Cd2 Mg1 Te4 Zn1 (Pmm2, orthorhombic) by r2SCAN+D3(BJ) → enthalpy of formation -0.6 eV/atom
Cl4 Po1 Te3 (Cm, monoclinic) by optPBE-vdW → enthalpy of formation -0.5 eV/atom
Fe1 Li3 Nb3 Os2 Sn3 (Imm2, orthorhombic) by DFT (PBEsol) → enthalpy of formation -0.3 eV/atom
Ag3 La1 Zn2 (P6/mmm, hexagonal) by SevenNet-0 (machine-learned potential) → enthalpy of formation -0.2 eV/atom
Ga5N4As (I-4m2) by PET-OMAD-S (machine-learned potential) → enthalpy of formation -0.4 eV/atom
Ag1 La2 Pt4 Zn3 (C222, orthorhombic) by PET-MAD-S 1.6 (machine-learned potential) → enthalpy of formation -0.8 eV/atom
Al1 Ga2 In1 P4 (Pm, monoclinic) by r2SCAN meta-GGA → enthalpy of formation -0.5 eV/atom
Hf1 Ir2 La1 (P4/mmm, tetragonal) by PET-OMat-S (machine-learned potential) → enthalpy of formation -0.8 eV/atom